| Compound | Space group | System | Theory | Remark | Result |
|---|---|---|---|---|---|
| CaMg6Y2 | P6/mmm | (11-20) surface, 13.5 Å film | MACE-MPA-0 (machine-learned potential) | - | specific surface energy 0.77 J/m2 |
| Ba2InSnAs | P21/m | - | MACE-MPA-0 (machine-learned potential) | - | B0 22 GPa |
| BaCuTeO6(11-20) slab | P312, no. 149 | d_slab = 10.3 Å | PBEsol | doubtful: the gap is so narrow that the bands may be crossed or inverted | calculated smallest valence-to-conduction band gap at the same k-point 0.081 eV |
| ordered Hf0.5Ti0.5Ge2(110) slab | C2/m, no. 12 | d_slab = 11.8 Å | PBEsol | - | calculated bandgap energy 0.00 eV |
| MgPd2As | Cmcm, no. 63 | - | mBEEF | doubtful: it includes the strain energy of another functional's geometry | ΔEf -0.66 eV atom⁻¹ |
| TiRu4Ge3(100) slab | I4/mmm, no. 139 | d_slab = 6.4 Å | r2SCAN+SOC | doubtful: it includes the strain energy of another functional's geometry | specific surface energy 1.66 J/m2 |
| NiGe(10-10) slab | P6/mmm, no. 191 | d_slab = 14.3 Å | PBEsol | - | calculated bandgap energy 0.00 eV |
| ordered Ga0.6Al0.4As0.8Sb0.2(010) slab | Cm, no. 8 | d_slab = 4.1 Å | HSE12s | - | calculated smallest valence-to-conduction band gap at the same k-point 2.367 eV |